{"compound": "O1-NiO2", "space_group": "P-3m1", "method": "r2SCAN+U+rVV10", "formation energy [eV/atom]": -0.7}
{"compound": "tetragonal BaCe2O2Te2", "space_group": "I4/mmm", "method": "DFT-r2SCAN", "volume [Å³/atom]": 26}
{"compound": "Mn2HF3", "space_group": "P21/c", "method": "r2SCAN+U", "formation energy [eV/atom]": -2.2}
{"compound": "trigonal MgGa4", "space_group": "P-3m1", "method": "r2SCAN+rVV10", "magnetic moment [μB/atom]": 0.0}
{"compound": "monoclinic GaSiPN4", "space_group": "Cc", "method": "DFT-r2SCAN", "bulk modulus [GPa]": 215}
{"compound": "(2-1-11)-oriented trigonal OsBeGe surface", "space_group": "P3112", "method": "DFT-r2SCAN", "surface energy [J/m2]": 2.1}
{"compound": "cubic CdSc2O4", "space_group": "Fd-3m", "method": "DFT-HSE06", "computed band gap [eV]": 4.5}
{"compound": "tetragonal IrO2", "space_group": "P42/mnm", "method": "DFT-r2SCAN", "magnetic moment [μB/atom]": 0.0}
{"compound": "cubic BAsO3", "space_group": "P213", "method": "DFT-r2SCAN", "remark": "without LO-TO splitting", "highest zone-center phonon [cm-1]": 1396}
{"compound": "PdRe2O8", "space_group": "C2", "method": "vdW-DF3-opt2", "magnetic moment [μB/atom]": 0.0}
{"compound": "rhombohedral TlHf2V3O12", "space_group": "R-3c", "method": "DFT-r2SCAN", "volume [Å³/atom]": 17}
{"compound": "tetragonal CaGd2BeAl2Si2O12", "space_group": "I41/acd", "method": "DFT-HSE06", "computed band gap [eV]": 5.3}
{"compound": "LaPa6TaO19", "space_group": "P-6c2", "system": "no spin", "method": "DFT-r2SCAN", "formation energy [eV/atom]": -3.7}
{"compound": "Sn2GeS6", "space_group": "P-31m", "method": "HSE06+D3", "computed band gap [eV]": 2.0}
{"compound": "tetragonal Ge2AsO6", "space_group": "P42/mnm", "method": "DFT-r2SCAN", "contrast of the reflectance between polarisations at 555 nm [points]": 10}
{"compound": "monoclinic Pb3Ga4Al6GeO20", "space_group": "C2/m", "method": "DFT-HSE06", "computed band gap [eV]": 4.5}
{"compound": "orthorhombic TiGe2", "space_group": "Cmcm", "method": "DFT-r2SCAN", "density [g/cm³]": 6.64, "energy above competing phases [meV/atom]": 38, "cohesive energy [eV/atom]": 4.54, "states at Fermi level [per eV per atom]": 0.26, "measured": "TiGe2 (TiSi2 type, Fddd): density 6.69 g/cm³ (X-ray)"}
{"compound": "monoclinic SrLaTiMoO6", "space_group": "Pc", "method": "r2SCAN+U", "largest atomic moment [μB]": 1.64, "magnetisation [T]": 0.00, "lead of parallel spins over the best other order [meV per magnetic atom]": -26}
{"compound": "tetragonal Pd2Ga3Ge", "space_group": "P-4m2", "system": "spin-orbit: if heavy", "method": "anisotropic Eliashberg theory in r2SCAN", "superconducting temperature by anisotropic Eliashberg theory in r2SCAN, with any correction for spin-orbit coupling [K]": 2.8}
{"compound": "Sr2VO4", "space_group": "Pna21", "method": "r2SCAN+U", "formation energy [eV/atom]": -3.0}
{"compound": "triclinic Ca3SiO4I2", "space_group": "P-1", "method": "r2SCAN+rVV10", "density [g/cm³]": 3.88, "energy above competing phases [meV/atom]": 18, "cohesive energy [eV/atom]": 5.47}
{"compound": "(0 0 1)-oriented gamma-TiCu surface", "method": "DFT-r2SCAN", "work function [eV]": 4.5}
{"compound": "(3 1 0)-oriented orthorhombic Cd2GaSbS2 surface", "space_group": "Cmc21", "method": "r2SCAN+rVV10", "surface energy [J/m2]": 0.5}
{"compound": "(2 1 1)-oriented tetragonal Sr2NbO4 surface", "space_group": "I4/mmm", "method": "r2SCAN+rVV10", "surface energy [J/m2]": 1.2}
{"compound": "orthorhombic LaGdO3", "space_group": "Pnma", "method": "DFT-r2SCAN", "remark": "the magnetic order is undecided", "magnetic moment [μB/atom]": 0.0}
{"compound": "alpha-HgI2", "space_group": "P42/nmc", "system": "carriers: both", "method": "DFT-HSE06", "electron mass in HSE06, in the lightest direction [mₑ]": 0.22, "electron mass in HSE06, in the heaviest direction [mₑ]": 0.26, "density-of-states mass of the electrons in HSE06 [mₑ]": 0.22, "assured density-of-states mass of the electrons in HSE06 [mₑ]": 0.22, "complexity factor of the electrons in HSE06": 0.9, "assured complexity factor of the electrons in HSE06": 0.9}
{"compound": "antifluorite Li2S", "space_group": "Fm-3m", "method": "G0W0@r2SCAN", "computed least direct gap by G0W0 with spin-orbit coupling [eV]": 6.45, "computed excess of the least direct gap over the band gap by G0W0 with spin-orbit coupling [eV]": 0.93}
{"compound": "rhombohedral YCo4Sn3Sb9", "space_group": "R3", "method": "DFT-r2SCAN", "volume [Å³/atom]": 22}
{"compound": "CdIn3AsSe4", "space_group": "P3m1", "method": "HSE06 with spin-orbit coupling where it matters, at 300 K", "density-of-states mass of the electrons in HSE06 [mₑ]": 0.09}
{"compound": "tetragonal TiN3", "space_group": "P4/nmm", "method": "DFT-r2SCAN", "density [g/cm³]": 3.01, "energy above competing phases [meV/atom]": 150, "cohesive energy [eV/atom]": 5.61, "states at Fermi level [per eV per atom]": 0.33}
{"compound": "RaNd2BeO5", "space_group": "I4/mcm", "system": "temperature: 300", "method": "DFT-r2SCAN", "lattice thermal conductivity in its best direction at 300 K by the Boltzmann equation in r2SCAN [W/(m K)]": 5.51, "mean lattice thermal conductivity with one isotope of each element at 300 K by the Boltzmann equation in r2SCAN [W/(m K)]": 5.15, "share of the heat-carrying phonons' scattering that is by four-phonon collisions at 300 K by the Boltzmann equation in r2SCAN [%]": 4.9, "free path beyond which half of the heat is carried at 300 K by the Boltzmann equation in r2SCAN [nm]": 29.6, "lattice thermal conductivity along a at 300 K by the Boltzmann equation in r2SCAN [W/(m K)]": 4.92, "lattice thermal conductivity along b at 300 K by the Boltzmann equation in r2SCAN [W/(m K)]": 4.92}
{"compound": "Sc3Pd7Au2", "space_group": "P4/mmm", "method": "r2SCAN+rVV10", "volume [Å³/atom]": 16}